Calculated properties

| crystal | system | method | remark | shift in the O K-edge absorption threshold with respect to the same atom without the defect [eV] | defect-induced shift of the same atom's O K-edge absorption centroid [eV] |
|---|---|---|---|---|---|
| In-Ga-Zn oxide (amorphous, 1:3:2 metal atomic ratio) | O atom (of a hydroxyl; neighbours Ga at 1.88 Å (which has 4 O), In at 2.14 Å (5 O); H at 1.007 Å; 1.01 Å from the defect) at interstitial H (charge +1; as a hydroxyl; nearest metals Ga at 2.4 Å, In at 2.7 Å, In at 2.7 Å, Ga at 3.0 Å and Zn at 3.3 Å) | r2SCAN with a full core hole | such values missed their lab check; a learned potential made the glass | 1.78 | 1.13 |